Calculated properties

* the aqueous reaction HF + SiH(NH2)2(SiH3) → SiHF(NH2)2 + SiH4, undissociated molecules at 1 mol/L in pure water, no explicit solvent: DLPNO-CCSD(T)/CBS//B3LYP-D4 plus ωB97M-V/SMD solvation (remark: checked against only a few measurements; the continuum hydrates HF too weakly) Gibbs energy of reaction at 25 °C -163.2 kJ/mol
* excess carbon atom in a-WSi<sub>2</sub>, not ZPE-corrected, mean across cells: r2SCAN meta-GGA (remark: not checked against measurements; a cell of the glass isn't fully settled; for H in metallic glasses such barriers are mostly above the measured ones; a learned potential made the glass) activation energy of permeation (per atom, from diamond) 2.49 eV, activation energy of diffusion 2.12 eV
* initially bare α-quartz SiO2(0001), closed by siloxane bridges, after replacing 1.4 O per nm² by 2 Cl each, reaction O(surface) + 2 HCl(g) → 2 Cl(surface) + H2O(g), 1.44 nm² cell: r²SCAN+rVV10 (remark: not checked against measurements; a rebuilt layer, which a real surface needn't reach) mean reaction energy (from zero up to this coverage) 0.25 eV, mean reaction energy (from 0.7 per nm² up to this coverage) 0.21 eV
* W/F/Si(100)-(2×1) (single W adatom, one F per dimer atom), any adsorbate–surface reaction included: GGA-PBEsol (remark: the same calculation in r2SCAN+rVV10 missed its lab check; it reacts with the surface, and a lower structure may well be missing) binding energy against the free atom (positive if bound) 5.23 eV
* H_ad on Ru(10-15): r²SCAN+rVV10//rev-vdW-DF2 (remark: the same calculation in rev-vdW-DF2 missed its lab check) formation energy (against H2(g)) -0.76 eV
* parallel bilayer of WSi2N4 on MoSi2N4 sliding from AbBcBbA BcCaCcB to AbBcBbA CaAbAaC stacking, registry given bottom first, anions in caps, strained to a shared lattice constant a: optB86b-vdW (remark: not checked against measurements; sensitive to the choice of valence shells) interlayer binding energy (in AbBcBbA CaAbAaC stacking) 27.01 meV/Å², sliding barrier (out of AbBcBbA CaAbAaC stacking) 11.72 meV per unit cell, sliding barrier per area (out of AbBcBbA CaAbAaC stacking) 1.603 meV/Å², sliding barrier (out of AbBcBbA BcCaCcB stacking) 11.67 meV per unit cell, peak interlayer shear stress (out of AbBcBbA CaAbAaC stacking) 478 MPa
* Ni3Al (Pm-3m), B trapped at a vacancy of Al: RPBE on rescaled r²SCAN geometries (remark: not checked against measurements; run without spin, though r2SCAN would give the crystal moments) log10 of the vacancies per host atom needed to trap half of the B (100 °C) -6.2, log10 of the vacancies per host atom needed to trap half of the B (400 °C) -4.5, log10 of the vacancies per host atom needed to trap half of the B (800 °C) -3.8
* a 5-layer stack of WSe2 in AbA BcB AbA BaB AcA stacking, sites lettered from the bottom, anions in capitals: DFT-LDA (remark: not checked against measurements) valence band maximum relative to the vacuum above -5.109 eV, conduction band minimum relative to the vacuum above -4.149 eV
* an adlayer of CN on Co/Si-terminated CoSi2(110), 1.21 nm² cell: optB88-vdW//rev-vdW-DF2 (remark: not checked against measurements) mean formation energy per adsorbate (10.7 per nm², against CH4(g), NH3(g) and H2(g)) 2.78 eV, mean formation energy per adsorbate (11.5 per nm², against CH4(g), NH3(g) and H2(g)) 2.92 eV, mean formation energy per adsorbate (13.2 per nm², against CH4(g), NH3(g) and H2(g)) 3.16 eV
* wurtzite Al<sub>0.67</sub>Sc<sub>0.33</sub>N carrying Ca on the cation sublattice at 8.33% site occupancy and O on the anion sublattice at 8.33% site occupancy, zero pressure, single Al<sub>28</sub>Sc<sub>16</sub>Ca<sub>4</sub>N<sub>44</sub>O<sub>4</sub> SQS realization, lowest switching path found with all atoms free to move independently, 48 f.u.: DFT-LDA (remark: not checked against measurements) switching barrier 48.8 meV per formula unit
* amorphous InGaZnO4 of low density (5.53 g/cm³), O atom (bonded to 1 In, 1 Ga and 1 Zn; 3.87 Å from the defect) at interstitial H (charge -1; as H on metal; nearest metals In at 1.7 Å, Ga at 2.9 Å, In at 2.9 Å, Ga at 3.4 Å and Ga at 3.5 Å): HSE06 on r²SCAN geometries (remark: such values missed their lab check; a learned potential made the glass; usually not the lowest form at this charge; includes a lasting rearrangement of the glass) quadrupole coupling C_Q of ¹⁷O 4.37 MHz
* gas-phase electron–GeH<sub>3</sub>Br collision process yielding the GeH<sub>2</sub>Br⁺ fragment ion, a neutral H atom and 2 free electrons: CCSD(T)//ωB97X-D3(BJ) (remark: not checked against measurements) thermochemical threshold energy at 0 K 11.38 eV
* Σ83 (735)[11-2] symmetric tilt grain boundary in bcc Mo: r²SCAN + Landauer transport (remark: this method missed its lab check; may not be converged) specific resistance 0.819 fΩ m², mean electron reflection probability 49.4 %, Landauer conductance per area 0.6036 ×10¹⁵ S/m²
* surface reaction SiBr<sub>3</sub>I(ads) → SiBr<sub>3</sub>(ads) + I(ads) on C49-TiSi<sub>2</sub>(021) with Si termination (lattice parameters a < c < b): rev-vdW-DF2 (remark: this method missed its lab check) activation barrier from the adsorbed reactant 0.01 eV, energy of the transition state relative to the gas-phase reactant -0.62 eV
* LiTaO3 (R3c), LiNbO3-type structure, in shear on (01-12) along [01-1-1], other stresses relaxed: GGA-PBEsol true shear stress (at 14.9% shear strain) 9.87 GPa
* perovskite-phase SrTiO<sub>3</sub> with Zr occupying 5 of the Ti sites in 8 formula units, single SQS realization, relaxed to zero stress then held at constant strain, P1 symmetry, a ≤ b ≤ c in the pseudocubic frame, monodomain state at 0 K: GGA-PBEsol (remark: not checked against measurements; the cell is polar, so this may be a frozen ferroelectric's response; omits the quantum motion that keeps real SrTiO3 non-polar) permittivity between fields of ±1 MV/cm (along b) 70.0, polarization induced by 1 MV/cm (along b, in the stiffer sense) 6.04 μC/cm², energy density stored at 1 MV/cm (along b, in the stiffer sense) 2.95 J/cm³, polarization induced by 1 MV/cm (along b, in the softer sense) 6.19 μC/cm², energy density stored at 1 MV/cm (along b, in the softer sense) 3.03 J/cm³
* TaC (tantalum(IV) carbide) (Fm-3m), vacancies created by randomly removing Ta atoms, defect-to-lattice-site ratio 2.9:100, corresponding to 6% of the tantalum positions: LDA on PBEsol geometries density of states at the Fermi level 0.27 states/(eV atom)
* amorphous InGaZnO_x (In/Ga/Zn molar ratio 2/1/2), O atom (bonded to 2 In and 1 Ga at 1.83 to 2.21 Å), pristine structure from quench run 3: LAK on r²SCAN geometries (remark: such values missed their lab check; a learned potential made the glass) quadrupole coupling C_Q of ¹⁷O 4.13 MHz
* the gas-phase dissociative ionization e⁻ + tBuCOOH → (CH3)2CC(O)OH⁺ (rearranged) + CH3 + 2 e⁻, parent molecule: pivalic acid: r²SCAN-D4//ωB97X-D3(BJ) thermochemical threshold energy at 0 K 10.13 eV
* clean NiAl(110) slab, surface Ni atom (bonded to 6 Al and 4 Ni; 0.2 Å below the surface's top heavy atom; one of 8 alike): RPBE ΔSCF on r²SCAN+rVV10 geometries (remark: its lab check passed, but had no case like this) core-level Ni 2p3/2 binding energy (from the Fermi level, calibrated to one measured line) 852.49 eV, core-level Ni 2p3/2 binding-energy shift (relative to the substrate's own line) -0.38 eV
* Cp(ads) → cyclo[CCHCHCHCH](ads) + H(ads) on the Al-terminated (110) surface of Al<sub>3</sub>Ti: rev-vdW-DF2 (remark: this method missed its lab check) activation barrier from the adsorbed reactant 1.02 eV
* a-HfO<sub>2</sub> (6.7 OH/nm²), reaction OH* + AcOH → OAc* + H2O (AcOH = acetic acid), A = 1.19 nm², P = 10 Pa: transition-state theory on optB88-vdW//r²SCAN+rVV10 (remark: not checked against measurements; one patch of a glass that a learned potential made; with estimated vibrations) Arrhenius activation energy of desorption of the gaseous product (250 °C) 0.37 eV, log10 of the rate constant of desorption of the gaseous product in s⁻¹ (250 °C) 12.4
* the aqueous cleavage of the Si-C bond of SiF3-CH3 (a cluster model of a low-k organosilicate) by water (helped by ethylenediamine), 3 further explicit waters, etchant at 1 mol/L, associative path: LC-ωPBE-D3(BJ)/SMD//B3LYP-D4 (remark: this method missed its lab check; in ωB97M-V/SMD it lies below a neighboring minimum, so is no barrier from that side) Gibbs energy of the first transition state relative to the separated reactants (Si-O forms and H transfer, 25 °C) 34.7 kJ/mol
* a shorted capacitor of monoclinic (P21/c) HfO2 (001) between Ti-ended TiN(111) electrodes, 8 cation planes thick, clamped to the polar phase's lattice, twofold axis a along the polar phase's long axis, rock-salt TiN strained to fit the film, abrupt single-domain model: TASK on r²SCAN+rVV10 geometries (remark: not checked against measurements) out-of-plane electric field in the film (magnitude) 0.2 MV/cm